First-principles data

Ba3Fe2IrO9 (space group P63mc) / r²SCAN+U / bulk elastic modulus 126 GPa
Rb2KHgF6 (space group P-1) / DFT-r2SCAN / hole effective mass perpendicular to the ac plane 1.2 m₀
Na3Cd2PaS6 (space group C2/m) / r²SCAN shifted to the HSE06 gap / refractive index at 589 nm normal to the ab plane 2.32 / refractive index n_b at 589 nm 2.47 / real part of the refractive index for E ∥ a at 589 nm 2.48
Np2AsH2Se (space group P-3m1) / DFT-r2SCAN / Np atomic magnetic moment μ(Np) 3.05 Bohr magnetons / As atomic magnetic moment μ(As) -0.22 Bohr magnetons / Se atomic magnetic moment μ(Se) -0.07 Bohr magnetons
Mn11Si5 (space group Pm-3m) / DFT-r2SCAN / mean atomic volume 11.1 A^3/atom
Sr4BiTe3 (space group Pm-3m) / r²SCAN+rVV10 / electric field gradient (EFG) V_zz at bismuth nuclei 0.00 ×10²¹ V/m² / electric field gradient (EFG) V_zz at tellurium nuclei -2.45 ×10²¹ V/m² / asymmetry parameter η of the Te EFG tensor 0.00
Pd3Ge (space group Pnma) / DFT-r2SCAN / Im ε_inter at ħω = 3 eV 12 / Im ε_inter at ħω = 5 eV 6.9
AcI2F (space group R3m) / r²SCAN shifted to the HSE06 gap+SOC / direct absorption edge (α = 1 μm⁻¹) 4.02 eV / computed absorption onset relative to the band gap 0.08 eV / direct absorption edge (α = 10 μm⁻¹) 5.08 eV / optical absorption coefficient for vertical transitions at a wavelength of 589 nm 0.00 per μm / ideal PCE at 0.5 μm absorber thickness (direct transitions only) 0.0 %
Y4Sb2PS (space group P2/m) / r²SCAN+rVV10 / elastic stiffness C44 68.8 GPa / elastic stiffness C55 68.8 GPa / elastic stiffness C66 49.9 GPa / elastic stiffness C15 -19.8 GPa / elastic stiffness C25 19.1 GPa / elastic stiffness C35 -0.6 GPa
Ca2Rh4ZnSb3 (space group P-4m2) / DFT-r2SCAN / Im ε_inter at ħω = 0.5 eV 56 / Im ε_inter at ħω = 0.75 eV 36 / Im ε_inter at ħω = 1 eV 35 / Im ε_inter at ħω = 1.25 eV 27 / Im ε_inter at ħω = 1.5 eV 20 / Im ε_inter at ħω = 2 eV 14
Sr5As2OSe (space group Cmc21) / r²SCAN+rVV10 / c-axis electron effective mass 0.28 m₀ / electron effective mass along the b axis 0.28 m₀ / electron effective mass along a 0.36 m₀
SrCoAs2O7 (space group P21/c) / r²SCAN+U / m*_DOS (electrons) 0.50 m₀ / effective density of states at the conduction band edge at 300 K 8.8e+18 cm⁻³ / energy distance to the next-lowest conduction band with the same spin orientation 0.39 eV / m_h 42 m₀ / m*_DOS,h 14 m₀ / effective density of states in the valence band at 300 K 1.4e+21 cm⁻³
Ba2Ag2Al3 (space group C2/m) / DFT-r2SCAN / wavelength of the dip in reflectivity 440 nm / reflectivity at the dip 38 %
Pb2NiUS5 (space group Cmc21) / DFT-r2SCAN / per-atom electron population of the occupied Pb(6s) states 1.9 / Pb 6s-band center vs. E_F (occupied states) -7.74 eV / per-atom electron population of the occupied Pb(6p) states 1.4 / per-atom electron population of the occupied Ni(3d) states 8.5 / Ni 3d-band center vs. E_F (occupied states) -2.56 eV / per-atom electron population of the occupied U(6d) states 2.5
C8H4ClN2OTl (space group P21/c) / r²SCAN+rVV10 shifted to the HSE06 gap / zero-frequency electronic refractive index 1.95 / electronic part of the relative permittivity (ε_el) 3.79 / optical constant n at 589 nm 2.03 / birefringence in the long-wavelength limit 0.307 / 589 nm birefringence 0.343 / constringence 15
FeIrCl6 (space group P-31c) / r²SCAN+U+rVV10 / splitting between the top valence band and the next same-spin band 0.01 eV